1. Ba4AsCl5 (Immm): r2SCAN+rVV10 E_above_hull 50 meV atom⁻¹, cohesive energy per atom 4.43 eV per atom, D_calc 3.71 g/cm3
2. NaCuO2 (C2/m): r2SCAN B/G 1.98, speed of longitudinal sound waves 5.36 km s⁻¹, transverse elastic wave velocity vt 2.94 km s⁻¹, average sound velocity 3.28 km s⁻¹, Debye temp. 434 K, κph,min 1.2 W/mK
3. Ag3AsO4 (R3c): r2SCAN electric field gradient Vzz at Ag 13.5 ×10²¹ V/m², asymmetry parameter of the electric field gradient at Ag 0.58, electric field gradient Vzz at As -1.95 ×10²¹ V/m², asymmetry parameter of the electric field gradient at As 0.00, As NQCC (absolute value) 14.6 MHz, max. NQR freq. (As) 7.32 MHz
4. MgZrZnAl (Pmmm): r2SCAN elastic tensor component C11 149 GPa, elastic tensor component C12 70.3 GPa, elastic tensor component C13 65.0 GPa, elastic tensor component C22 162 GPa, elastic tensor component C23 34.3 GPa, elastic tensor component C33 153 GPa
5. La2Zn4AlSi3 (P-4m2): r2SCAN mean imaginary part of the interband dielectric function from 800 to 2500 nm 37
6. ScInSn2 (P4/mmm): r2SCAN reflectivity (450 nm) 64 %, reflectivity (550 nm) 68 %, reflectivity (633 nm) 70 %, reflectivity (650 nm) 71 %
7. Rh4Pt3Cu (C2/m): r2SCAN real part ε1 of the complex permittivity for 633 nm light -27, imaginary part of the relative permittivity at 633 nm 26
8. Li2Ca5F12 (C2/m): r2SCAN with spin–orbit coupling hole-band spin splitting 0.00 meV, valence-band linear Rashba/Dresselhaus spin-splitting coefficient 0.00 eV Å, spin splitting of the conduction band 0.00 meV, coefficient α of the linear-in-k spin splitting in the conduction band 0.00 eV Å